Within PBE+D3, In2GaAl2Sb5 [R3m] (remark: doubtful) is found to have a shear modulus (VRH average) of 23.39 GPa, an isotropic Young's modulus in the Voigt–Reuss–Hill (VRH) scheme of 60.20 GPa, a Poisson's ratio ν$_H$ in the Hill approximation of 0.287, a theoretical Vickers hardness (H$_v$, empirical model) of 3.531 GPa, a polycrystalline P-wave velocity of 3.979 km s⁻¹ and a transverse acoustic velocity v$_T$ in polycrystalline form of 2.175 km s⁻¹. Within MACE-MPA-0 (machine-learned potential), InAuO [Cmme] is found to have a volume per atom of 21.6 Å³/atom. Within PET-OMat-S (machine-learned potential), CN$_2$Ti$_2$Zr [P3m1] (+2% uniaxial strain along [1-100]) is found to have a volume per atom of 10.8 Å³/atom. Within GGA-PBEsol, O$_4$TiV [P-42$_1$m] is found to have a lattice parameter along the a axis of 4.558 Å, a c-axis length of 5.764 Å, a theoretical density of 4.515 g cm⁻³, a mean nearest-neighbour (NN) spacing of 1.894 Å and a minimum V–neighbor distance d$_{min}$ of 1.869 Å.